Calculated properties

crystal & system & theory & remark & E$_{removal}$ (easiest site found, any ligands from the surface) [eV] \\
\hline
initially bare Si(100), with buckled dimers (p(2×2)), after adsorbing 3.4 HBr per nm² & removal of one surface atom as SiBr4(g), 1.18 nm² cell & rev-vdW-DF2//r2SCAN+rVV10 & not checked against measurements; an upper bound & 6.72 \\